DFT-PBE run on InGaS3 (R32) (remark: doubtful: it includes the strain energy of another functional's geometry) finished: E_f = -0.51 eV atom⁻¹
RPBE run on MnP-type nickel monosilicide (remark: doubtful: it includes the strain energy of another functional's geometry) finished: E_f = -0.41 eV atom⁻¹; vs experiment: formation enthalpy = -20.5 kcal/mol (298 K)
DFT (r2SCAN) run on Na3As-type trirubidium arsenide (P63/mmc) finished: E_f = -0.41 eV atom⁻¹
DFT (LDA) run on YSc2N3 (P-3m1) (remark: doubtful: it includes the strain energy of another functional's geometry) finished: E_f = -2.28 eV atom⁻¹